Simulation summary

We ran PBEsol+D3 on BeAgAuGeO4 in I-4 and found that its density of states N(E) averaged over approximately E_F ± 0.4 eV is 0.350 states/eV per atom.
We ran rev-vdW-DF2 on ordered Mg0.6Zn0.4 in Immm and found that its density of states N(E) averaged over approximately E_F ± 0.4 eV is 0.326 states/eV per atom.
When ordered InP0.5Sb0.5 in C2/m is calculated with DFT (r2SCAN), the density of states N(E) averaged over approximately E_F ± 0.4 eV is 0.428 states/eV per atom.
We ran DFT (r2SCAN) on Lu2 N3 Zr1 in P-3m1 and found that its density of states N(E) averaged over approximately E_F ± 0.4 eV is 0.171 states/eV per atom and its largest normal-mode wavenumber at the simulation cell's Brillouin-zone center is 580.8 cm^-1.
We ran r2SCAN+SOC on Ge1 Pb3 Te8 in P422 and found that its density of states N(E) averaged over approximately E_F ± 0.4 eV is 0.182 states/eV per atom.
We ran DFT (r2SCAN) on Mo1 Nb1 W2 in P4/mmm and found that its density of states N(E) averaged over approximately E_F ± 0.4 eV is 0.408 states/eV per atom, its largest normal-mode wavenumber at the simulation cell's Brillouin-zone center is 271.3 cm^-1 and its enthalpy of mixing ΔH_mix from the P4/mmm end members NbW3 and NbMo3 is 16.34 meV atom⁻¹.
We ran DFT-PBEsol on P2 Rh1 in P21/c (on the lattice of AgP2) and found that its density of states N(E) averaged over approximately E_F ± 0.4 eV is 0.641 states/eV per atom.
When Mn9CoPt2 in P-3m1 is calculated with HISS (remark: not the ground state), the density of states N(E) averaged over approximately E_F ± 0.4 eV is 0.266 states/eV per atom and the spin polarization ratio near the Fermi energy is 34.16 %.
When Hf2 Ir2 Y1 in Fmmm is calculated with r2SCAN+SOC, the density of states N(E) averaged over approximately E_F ± 0.4 eV is 0.733 states/eV per atom.
We ran AM05 on ZrWSn2S8 in C2/m and found that its density of states N(E) averaged over approximately E_F ± 0.4 eV is 0.385 states/eV per atom.
We ran rMS-RPBEl on CoInO4 in P21/c (on the lattice of IrInO4) and found that its density of states N(E) averaged over approximately E_F ± 0.4 eV is 0.406 states/eV per atom, its spin polarization ratio near the Fermi energy is -93.05 % and its maximum spin magnetic moment on a single atom is 0.828 μ_B.
We ran WC on TaNb2Ru6Pt3 in C2/m and found that its density of states N(E) averaged over approximately E_F ± 0.4 eV is 0.742 states/eV per atom and its enthalpy of mixing ΔH_mix from the P4/mmm end members NbRu2Pt and TaRu2Pt is 0.010 meV atom⁻¹.
When Mo3 Se7 Ta1 Te1 in P3m1 (at 4.5 GPa) is calculated with optB86b-vdW, the density of states N(E) averaged over approximately E_F ± 0.4 eV is 0.236 states/eV per atom.
When Au3 Pb1 Sn2 in R32 is calculated with HSE12, the density of states N(E) averaged over approximately E_F ± 0.4 eV is 0.300 states/eV per atom.
We ran SCAN on Ti6InBi in P-6m2 and found that its density of states N(E) averaged over approximately E_F ± 0.4 eV is 1.201 states/eV per atom.
When C1 N5 Ti6 in P-6m2 is calculated with DFT-PBEsol (remark: doubtful), the density of states N(E) averaged over approximately E_F ± 0.4 eV is 0.709 states/eV per atom and the spin polarization ratio near the Fermi energy is 10.18 %.
When La1 Ni2 Y1 in Pm is calculated with hybrid DFT (HSE06), the density of states N(E) averaged over approximately E_F ± 0.4 eV is 0.549 states/eV per atom, the largest normal-mode wavenumber at the simulation cell's Brillouin-zone center is 156.8 cm^-1 and the enthalpy of mixing ΔH_mix from the Cmcm end members LaNi and YNi is 6.221 meV atom⁻¹.
When Cr1 Hf6 In3 Nb2 in Cmmm is calculated with DFT (r2SCAN), the density of states N(E) averaged over approximately E_F ± 0.4 eV is 0.790 states/eV per atom.
When MgIn3O in Pm-3m is calculated with BEEF-vdW, the density of states N(E) averaged over approximately E_F ± 0.4 eV is 0.462 states/eV per atom and the largest normal-mode wavenumber at the simulation cell's Brillouin-zone center is 227.9 cm^-1.
We ran DFT (LDA) on Ca1 Sb2 Zr1 in Cm and found that its density of states N(E) averaged over approximately E_F ± 0.4 eV is 0.366 states/eV per atom.
We ran DFT (LDA) on Ca3MgAg2 in P4/mmm and found that its density of states N(E) averaged over approximately E_F ± 0.4 eV is 0.741 states/eV per atom.
When Hf1 Se8 Sn2 Zr1 in P-1 is calculated with r2SCAN+D3(BJ), the density of states N(E) averaged over approximately E_F ± 0.4 eV is 0.217 states/eV per atom, the largest normal-mode wavenumber at the simulation cell's Brillouin-zone center is 244.3 cm^-1 and the enthalpy of mixing ΔH_mix from the C2/m end members ZrSnSe4 and HfSnSe4 is 0.162 meV atom⁻¹.
When Hf1 Se4 Ta1 in C2/m is calculated with optB88-vdW, the density of states N(E) averaged over approximately E_F ± 0.4 eV is 0.366 states/eV per atom.
We ran SCAN on Ga1 In5 Ir4 Pd2 in I4/mmm and found that its density of states N(E) averaged over approximately E_F ± 0.4 eV is 0.232 states/eV per atom.
When Ag1 Al1 La4 in P4/mmm is calculated with DFT-PBEsol, the density of states N(E) averaged over approximately E_F ± 0.4 eV is 1.107 states/eV per atom.
When Al1 Ga1 N2 Y6 in Fm-3m is calculated with HSE12+SOC, the density of states N(E) averaged over approximately E_F ± 0.4 eV is 0.321 states/eV per atom.
When CaCu2O3 in Pmmn is calculated with DFT (r2SCAN), the density of states N(E) averaged over approximately E_F ± 0.4 eV is 0.278 states/eV per atom.
We ran HSE12 on As3 Bi2 Sb4 Se3 in P-1 and found that its density of states N(E) averaged over approximately E_F ± 0.4 eV is 0.342 states/eV per atom.
We ran DFT-PBEsol on Co3 Fe1 N2 Ni2 Zn2 in Fmmm and found that its density of states N(E) averaged over approximately E_F ± 0.4 eV is 0.954 states/eV per atom, its spin polarization ratio near the Fermi energy is -25.85 %, its VRH shear modulus G is 84.78 GPa, its E_VRH is 222.6 GPa, its largest normal-mode wavenumber at the simulation cell's Brillouin-zone center is 732.0 cm^-1 and its maximum spin magnetic moment on a single atom is 1.683 μ_B.
When C1 Ca1 Ni1 in P42/mmc is calculated with v2-sregTM, the density of states N(E) averaged over approximately E_F ± 0.4 eV is 0.427 states/eV per atom.
We ran DFT (LDA) on GeSe in P-1 and found that its density of states N(E) averaged over approximately E_F ± 0.4 eV is 0.151 states/eV per atom and its largest normal-mode wavenumber at the simulation cell's Brillouin-zone center is 288.7 cm^-1.
When H2 Te1 Ti1 in Cm is calculated with DFT (LDA), the density of states N(E) averaged over approximately E_F ± 0.4 eV is 0.293 states/eV per atom.